Simulation summary

The (001) face of tetragonal CaRuSi in P4/nmm, #129 was studied in r²SCAN, where its γ_surf equals 0.45 J m⁻².
The (100) face of tetragonal Lu₂Ru in I4/mcm, #140 was studied in GGA-PBE, where its γ_surf equals 1.15 J m⁻².
The (110) face of triclinic B₄RuS₄ in P1, #1 was studied in r²SCAN (remark: may be polar), where its γ_surf equals 0.74 J m⁻².
Within r²SCAN+rVV10, the (112) face of orthorhombic BaI₄Li₂ in Cccm, #66 is found to have a γ_surf of 0.23 J m⁻².